Simulation summary

r2SCAN meta-GGA predicts that P substituting for Al at the RuAl(110)/Ti-terminated TiN(111) coincidence interface (1.64 nm² of interface per solute atom, surface cell ratio 13:21, relative rotation 11.3°, residual TiN strain 1.7% / -1.2%) (remark: not checked against measurements; an idealized interface, with no sites tried inside the TiN; the conductor would break within itself first) has a ΔEFS of a substitutional solute, bulk RuAl site to RuAl fracture surface (negative if bound) of -0.66 eV.